Computed values

orthorhombic Fe2 K1 S3(110) surface (Cmcm), 6.7 Å film by r2SCAN meta-GGA (remark: doubtful) → computed band gap E_g 0.00 eV
Cd3ZnTe4 (Cm), (010) surface, 11.3 Å film by DFT (PBEsol) → E_surf 0.24 J m⁻²
antifluorite potassium telluride(111) surface, 19.0 Å film by PET-OMAD-S+D3(BJ) (machine-learned potential) → E_surf 0.28 J m⁻²
fcc elemental silver(111) surface, 7.2 Å film by PET-OMat-S (machine-learned potential) → E_surf 0.72 J m⁻²; vs experiment: Ag (Fm-3m): mean surface energy 1.14 J/m² (crystal-vapour)
cubic Cu2 In1 La1(110) surface (Fm-3m), 9.6 Å film by PBE+D4 → work function 3.00 eV
Ca3PbF8 (Pm-3m), neutral O interstitial, 24-atom cell by r2SCAN meta-GGA (remark: doubtful) → computed largest gap near E_F 2.791 eV
tetragonal ordered Ba0.5Ca0.5MoO4 (I-4) by DFT (PBEsol) (remark: doubtful) → formation energy -2.56 eV per atom
rhombohedral S1 Se1 W1 (R3m), freestanding sheet, 2 layers by PBE+D3(BJ) (remark: doubtful) → electron affinity (EA) 4.57 eV